the gas-phase protolysis MoOCl4 + CH3SH → MoO(CH3S)Cl3 + HCl / PW6B95-D3(BJ)//ωB97X-D3(BJ) (remark: the same calculation in ωB97M-V missed its lab check on activation energies) / enthalpy of activation at 298 K (singlet pathway, from separated reactants): 6.4 kJ/mol
the gas-phase ligand exchange TiCpCl3 + SiH3N(CH3)2 → Ti(N(CH3)2)CpCl2 + SiH3Cl / ωB97M-V//ωB97X-D3(BJ) (remark: not checked against measurements) / enthalpy of activation at 298 K (singlet pathway, from separated reactants): 53.3 kJ/mol
gas-phase proton-transfer reaction MoCl3F3 + HCl → MoCl4F2 + HF / PW6B95-D3(BJ)//ωB97X-D3(BJ) (remark: the same calculation in ωB97M-V missed its lab check on activation energies) / enthalpy of activation at 298 K (singlet pathway, from separated reactants): 71.9 kJ/mol
gas-phase proton-transfer reaction MoClF3 + HF → MoF4 + HCl / PBE0-D3(BJ)//ωB97X-D3(BJ) (remark: the same calculation in ωB97M-V missed its lab check on activation energies) / activation enthalpy at 298 K relative to the separated reactants on the triplet surface: 33.9 kJ/mol
gas-phase proton-transfer reaction VCl4 + HI → VCl3I + HCl / ωB97M-V//ωB97X-D3(BJ) (remark: this method missed its lab check on activation energies) / Δ‡H at 298 K (doublet PES, referenced to separated reactants): 72.8 kJ/mol
gas-phase ligand exchange via proton transfer In(CH3)3 + (CH3)3CNH2 → In((CH3)3CNH)(CH3)2 + CH4 / r2SCAN-D4//ωB97X-D3(BJ) (remark: the same calculation in ωB97M-V missed its lab check on activation energies) / enthalpy of activation at 298 K (singlet pathway, from separated reactants): 45.8 kJ/mol
gas-phase SiH2Cl2 oxidative addition to Ir(Me-amd)(CO)2 (product Ir(Me-amd)(SiH2Cl)Cl(CO)2), Me-amd: N,N'-dimethylacetamidinate / PW6B95-D3(BJ)//ωB97X-D3(BJ) (remark: the same calculation in ωB97M-V missed its lab check on activation energies) / enthalpy of activation at 298 K (singlet pathway, from separated reactants): 66.6 kJ/mol
gas-phase abstraction Ru(cymene)(chd) + OH → Ru(cyclo[CH2CHCHCHCHCH])(cymene) + H2O, chd: 1,3-cyclohexadiene, cymene: p-cymene / PW6B95-D3(BJ)//ωB97X-D3(BJ) (remark: the same calculation in ωB97M-V missed its lab check on activation energies) / Δ‡H at 298 K (doublet PES, referenced to separated reactants): -19.5 kJ/mol